Computed values

Formula; Symmetry; Theory; Result; measured
rhombohedral Na₂LiIrBr₆; R3; r2SCAN + SOC; "valence spin splitting 15 meV; conduction spin splitting 6 meV"; -
tetragonal PtS; -; HSE06; calculated band gap 1.66 eV; optical gap = 0.8 eV (300 K, direct)
tetragonal Cu₂NiGeTe₄; I4̄2m; HSE06; calculated band gap 0.00 eV; -
monoclinic Sr₂GaAsN; P2₁/m; r2SCAN; net magnetic moment 0.08 μB per atom; -
triclinic C₁₆H₇CuN₉; P1̄; r2SCAN+rVV10; "mean Bader basin volume (Cu) 10.9 Å³; mean Bader basin volume (C) 9.8 Å³; mean Bader basin volume (N) 18.0 Å³; mean Bader basin volume (H) 5.6 Å³"; -
triclinic AuGaTe₂; P1; r2SCAN+rVV10 shifted to the HSE06 gap; "refractive index at long wavelengths 3.26; electronic permittivity 10.6; refractive index at 589 nm 4.19; birefringence at long wavelengths 0.600; birefringence at 589 nm 0.995; onset of direct absorption at 1 per μm 1.52 eV"; -
MoCrAl; I4mm; r2SCAN; "quadrupole coupling size (Cr) 6.31 MHz; highest NQR line (Cr) 3.16 MHz; field gradient Vzz (Al) -1.25 ×10²¹ V/m²; field gradient's asymmetry (Al) 0.00; quadrupole coupling size (Al) 4.45 MHz; highest NQR line (Al) 1.33 MHz"; -
monoclinic K₂Na₂Eu₄Ta₂O₁₃; C2/c; r2SCAN; "nearest neighbours (Ta–O) 1.84 Å; nearest neighbours (Na–O) 2.26 Å; nearest neighbours (Eu–O) 2.35 Å; nearest neighbours (K–O) 2.80 Å"; -
CaCoPN; P4/nmm; r2SCAN; "nearest neighbours (P–N) 1.64 Å; nearest neighbours (Co–P) 2.18 Å; nearest neighbours (Ca–N) 2.38 Å"; -
RaCe2MnS5; I4/mcm; r2SCAN; "sizes of spin moments (with spin-orbit coupling, Ce) 0.98 μB; sizes of spin moments (with spin-orbit coupling, Mn) 4.00 μB; net spin moment (with spin-orbit coupling) 1.98 μB per formula unit"; -
hexagonal Sc₃Mg₃Pd₂Au; P6̄2m; r2SCAN; "nearest neighbours (Mg–Au) 2.70 Å; nearest neighbours (Mg–Pd) 2.70 Å; nearest neighbours (Sc–Pd) 2.93 Å"; -
MgAuZn2; Cmcm; r2SCAN; "quadrupole coupling size (Zn) 9.43 MHz; highest NQR line (Zn) 2.57 MHz"; -
Ti12Sn3Bi; Pmmm; r2SCAN; states at Fermi level with spin-orbit coupling 0.78 per eV per atom; -
tetragonal Rb₂CaSnO₄; I4̄; r2SCAN; "electrons per atom (filled shells, O 2p) 5.2; band centre from the valence band top (filled shells, O 2p) -0.82 eV"; -
TbCl2F; C2/c; r2SCAN; bulk modulus 64 GPa; -
tetragonal Zr₂Ir₃PtSi₄; P4̄m2; r2SCAN; "plasma frequency 3.86 eV; rms Fermi velocity 5.72 ×10⁵ m/s; resistivity times mean free path 19.2 ×10⁻¹⁶ Ω m²; lowest plasma frequency 3.22 eV; highest plasma frequency 4.15 eV; resistivity times mean free path along best axis 16.7 ×10⁻¹⁶ Ω m²"; -
triclinic SrCaCoO₄; P1̄; r2SCAN+U; formation energy -2.24 eV per atom; -
monoclinic Ca₃Ce₂TiP₆; C2/m; r2SCAN shifted to the HSE06 gap; "refractive index at long wavelengths 3.88; electronic permittivity 15.0; refractive index at 589 nm 3.51; birefringence at long wavelengths 0.518; birefringence at 589 nm 0.482; onset of direct absorption at 1 per μm 1.26 eV"; -
BaY2Mo4O16; C2/c; r2SCAN; "electron mass (at 29° from a) 11 m_e; electron mass (along b) 18 m_e; electron mass (at 16° from [101]) 19 m_e"; -
NiCoP2O7; C2; r2SCAN+U; "Neel temperature 9.5 K; mean field temperature 16 K; Curie Weiss temperature -14 K; magnon bandwidth 5.2 meV; fastest magnon speed 1.6 km/s; slowest magnon speed 0.38 km/s"; -
Fe3CoPt6; P21/m; r2SCAN; "electrons per atom (filled shells, Fe 3d) 6.5; band centre from the Fermi level (filled shells, Fe 3d) -3.65 eV; electrons per atom (filled shells, Co 3d) 7.6; band centre from the Fermi level (filled shells, Co 3d) -2.81 eV; electrons per atom (filled shells, Pt 5d) 9.0; band centre from the Fermi level (filled shells, Pt 5d) -3.71 eV"; -
Na6CrCl8; I4/mmm; r2SCAN+U; "nearest neighbours (Cr–Cl) 2.44 Å; nearest neighbours (Na–Cl) 2.78 Å"; -
D03 Cu₃Sn; -; r2SCAN; "states at the Fermi level per eV per atom of its element (Cu 3d) 0.068; states at the Fermi level per eV per atom of its element (Sn 5s) 0.055; states at the Fermi level per eV per atom of its element (Sn 5p) 0.36"; -
orthorhombic Ta₆VRu₅; Cmmm; r2SCAN; "plasma frequency 3.81 eV; rms Fermi velocity 3.65 ×10⁵ m/s; resistivity times mean free path 13.8 ×10⁻¹⁶ Ω m²; lowest plasma frequency 3.08 eV; highest plasma frequency 4.41 eV; resistivity times mean free path along best axis 10.3 ×10⁻¹⁶ Ω m²"; -